{"compound": "Y₆PtAs₂Se₃", "space_group": "C2/m, monoclinic", "method": "r²SCAN", "imaginary dielectric function ε2 (interband only) at 3 eV": 6.7, "imaginary dielectric function ε2 (interband only) at 5 eV": 8.2}
{"compound": "C₂₄H₂₄FeN₆O₂S₂", "space_group": "P1̄, triclinic", "method": "r2SCAN+rVV10", "energy above the ground-state hull [meV per atom]": 222, "cohesive energy [eV/atom]": 4.94, "volumetric mass density [g/cm^3]": 1.59}
{"compound": "Cd₂(SeO₃)F₂", "space_group": "Pnma, orthorhombic", "method": "r²SCAN", "Cd 4d electron count per atom (filled states)": 9.9, "occupied Cd 4d band centre relative to the VBM [eV]": -5.91, "Se 4p electron count per atom (filled states)": 2.1, "occupied Se 4p band centre relative to the VBM [eV]": -4.48, "O 2p electron count per atom (filled states)": 5.0, "occupied O 2p band centre relative to the VBM [eV]": -2.48}
{"compound": "NbAs", "space_group": "Pnma, orthorhombic", "method": "r²SCAN", "CIE 1976 lightness": 75, "CIELAB red-green coordinate a*": 0.00, "CIE b*": 2, "chroma C*": 2}
{"compound": "TiPd8", "space_group": "I4/mmm", "method": "r²SCAN", "Ti 3d electron count per atom (filled states)": 2.6, "occupied Ti 3d band center relative to the Fermi level [eV]": -2.59, "Pd 4d electron count per atom (filled states)": 9.3, "occupied Pd 4d band center relative to the Fermi level [eV]": -2.74}
{"compound": "C6H12Cl2MnN4O2", "space_group": "P21/c", "method": "r2SCAN+rVV10", "absolute value of eQV_zz/h at the oxygen nucleus [MHz]": 8.56, "position of the highest-frequency peak in the oxygen NQR spectrum [MHz]": 2.36, "electric field gradient Vzz at Cl [×10²¹ V/m²]": 3.70, "quadrupole asymmetry parameter for chlorine": 0.35, "absolute value of eQV_zz/h at the chlorine nucleus [MHz]": 7.31, "position of the highest-frequency peak in the chlorine NQR spectrum [MHz]": 3.72}
{"compound": "Zr4AgIn5", "space_group": "P4/mmm", "method": "r²SCAN", "small-sphere absorption in water over the 400–700 nm range [μm²/μm³]": 12, "small-sphere absorption in water over the 700–1350 nm range [μm²/μm³]": 5.7}
{"compound": "HfZr₃Ge₂C₂", "space_group": "P3m1, trigonal", "method": "r²SCAN", "electric field gradient Vzz at Hf [×10²¹ V/m²]": 3.21, "quadrupole asymmetry parameter for hafnium": 0.00, "absolute value of eQV_zz/h at the hafnium nucleus [MHz]": 262, "position of the highest-frequency peak in the hafnium NQR spectrum [MHz]": 56.1}
{"compound": "Na2LiTiCl6", "space_group": "P1", "method": "r2SCAN+U", "density-of-states mass of conduction electrons [m_e]": 8.9, "effective density of states in the conduction band at 300 K [cm^-3]": 6.6e+20, "ΔE to next CB (same spin) [eV]": 0.01, "energy distance to the bottom of the conduction band of opposite spin [eV]": 0.64, "hole mass [m_e]": 11, "DOS effective mass m*_DOS (holes) [m_e]": 7.4}
{"compound": "Y₄Ni₃C₅", "space_group": "C2/m, monoclinic", "method": "r²SCAN", "plasma frequency [eV]": 2.26, "rms band velocity at the Fermi level [×10⁵ m/s]": 2.52, "ρλ [×10⁻¹⁶ Ω m²]": 26.2, "ħω_p,min [eV]": 1.60, "highest plasma frequency ωp in any direction [eV]": 2.84, "resistivity–mean free path product along the best axis [×10⁻¹⁶ Ω m²]": 18.6}
{"compound": "TlLuS2", "space_group": "P63/mmc", "method": "r2SCAN+rVV10", "average volume of thallium atoms by Bader partitioning [Å3]": 28.5, "average volume of lutetium atoms by Bader partitioning [Å3]": 13.7, "average volume of sulfur atoms by Bader partitioning [Å3]": 27.9}
{"compound": "V2MoPd9", "space_group": "P4/mmm", "method": "r²SCAN", "average volume of vanadium atoms by Bader partitioning [Å3]": 10.3, "average volume of molybdenum atoms by Bader partitioning [Å3]": 13.7, "average volume of palladium atoms by Bader partitioning [Å3]": 15.9}